{"compound": "ordered Mg₀.₅Zn₀.₅O", "space_group": "Pmc2₁", "system": "Pd incorporated on the Mg sublattice, ordered phase of the alloy", "method": "DFT (r2SCAN)", "Bader charge on Pd for defect charge state q = +2 [e]": 1.34, "Bader charge on Pd for defect charge state q = +1 [e]": 1.13, "Bader charge on Pd for defect charge state q = 0 [e]": 0.89, "Bader charge on Pd for defect charge state q = -1 [e]": 0.37}
{"compound": "Si₀.₅Ge₀.₅(100)(2×1) with one F per dimer atom", "system": "etch step (*Ge)GeF3 + HF(g) → *GeH + GeF4(g) (HF breaking the last Ge-Ge back bond; once the site has reacted with 2 F2), in-plane supercell area: 1.22 nm2", "method": "rev-vdW-DF2//r2SCAN+rVV10", "remark": "not checked against measurements; one random arrangement of the alloy", "adsorption energy before reaction (negative if bound) [eV]": -0.39, "reaction energy at infinite separation of both reactants and products [eV]": 0.44, "energy of reaction from the isolated reactants to the adsorbed products, without desorption [eV]": 0.09, "energy change on desorption of the gaseous product [eV]": 0.35}
{"compound": "mono-Cl-terminated Si(100)-(2×1) (one Cl bonded to each dimer atom)", "system": "etch step (*Ge)2(*SiCl)SiCl + Cl(g) → (*Ge)(*SiCl)SiCl2 + *Ge• (Cl• breaking the Si-Ge back bond, from the Si side; Ge in place of two of the site's Si neighbours), in-plane supercell area: 1.18 nm2", "method": "HSE06-D3(BJ)//r2SCAN+rVV10", "remark": "not checked against measurements; without the halogen atom's spin-orbit coupling", "adsorption energy before reaction (negative if bound) [eV]": -0.24}
{"compound": "Cl on O's site in amorphous In-Ga-Zn oxide (In:Ga:Zn = 5:1:3)", "method": "HISS", "remark": "a learned potential made the glass; not checked against measurements; a lower hop is often missed; one hop doesn't show how mobile it is", "site-to-site σ of the lowest single-hop barrier, Cl moving in charge state +1 [eV]": 0.85}
{"compound": "(Sr,Ta)-codoped HfO₂ in the non-polar Pbcn phase, with Sr on 6.25% and Ta on 12.5% of cation sites", "system": "0 GPa, Hf₂₆Ta₄Sr₂O₆₄ quasirandom supercell, single configuration", "method": "r2SCAN+rVV10", "remark": "not checked against measurements", "ΔE vs. Pca2_1 [meV per formula unit]": 23.9}
{"compound": "a-HfO₂-coated a-InGaZn₄O₇", "system": "O atom (bonded to 1 Ga at 1.85 Å and 3 Zn at 2.06 to 2.18 Å; 4.9 Å from the defect's centre; 5.9 Å into the amorphous InGaZn4O7 from the other interface) at an O vacancy (charge +2; 5.5 Å into the amorphous InGaZn4O7 from the interface) in a stack", "method": "HSE06 ΔSCF", "remark": "atoms' shifts narrowly missed their lab check; one small model of the interface; includes a wider rearrangement of the stack", "E_B − ⟨E_B⟩ for O 1s (average taken inside the amorphous InGaZn₄O₇ without the defect) [eV]": 0.58}
{"compound": "amorphous In-Ga-Zn-O (In:Ga:Zn = 1:1:2)", "system": "Zn atom (bonded to 4 O; 3.40 Å from the defect) at an O vacancy (charge +2; the missing O was bonded to 2 In and 2 Zn; nearest metals Zn at 2.3 Å, In at 2.3 Å, In at 2.3 Å, Zn at 2.8 Å and Zn at 3.2 Å)", "method": "HSE06 on r2SCAN geometries", "remark": "such values missed their lab check; a learned potential made the glass", "C_Q (e²qQ/h) of ⁶⁷Zn [MHz]": 28.8}
{"compound": "reaction Ru(chd)(CO)* → Ru(CO)* + chd* on Al/Ru-terminated RuAl(110)", "system": "chd: 1,3-cyclohexadiene", "method": "r2SCAN+rVV10//rev-vdW-DF2", "remark": "this method puts whole depositions too far uphill; the slab's lower magnetic state isn't used", "ΔE_r (each adsorbed species calculated separately) [eV]": 0.73}